First-principles data

crystal; space group; functional; result
BaAuIn2; Cmcm; DFT-r2SCAN; "unscreened Drude plasma energy 3.94 eV; lowest bare plasma energy over all polarisations 3.33 eV; lowest plasmon energy 9.71 eV; solar energy absorption of an opaque layer 42 %; luminous transmittance T_lum for a 10 nm thin film 24 %; width of the hyperbolic frequency range 0.00 eV"
AlNi6Cr; P4/mmm, No. 123; DFT-r2SCAN; "unscreened Drude plasma energy 3.27 eV; lowest bare plasma energy over all polarisations 2.78 eV; lowest plasmon energy 12.76 eV; −Re(ε)/Im(ε) at a wavelength of 633 nm 0.37; solar energy absorption of an opaque layer 33 %; luminous transmittance T_lum for a 10 nm thin film 15 %"
Sn2PdIr; Pmc21, No. 26; DFT-r2SCAN; "unscreened Drude plasma energy 4.22 eV; lowest bare plasma energy over all polarisations 3.27 eV; lowest plasmon energy 15.54 eV; −Re(ε)/Im(ε) at a wavelength of 633 nm 0.17; solar energy absorption of an opaque layer 42 %; luminous transmittance T_lum for a 10 nm thin film 29 %"
Ta4NbW5; P4/mmm; DFT-r2SCAN; "unscreened Drude plasma energy 7.72 eV; lowest bare plasma energy over all polarisations 7.33 eV; −Re(ε)/Im(ε) at a wavelength of 633 nm 0.23; solar energy absorption of an opaque layer 35 %; luminous transmittance T_lum for a 10 nm thin film 27 %; width of the hyperbolic frequency range 0.00 eV"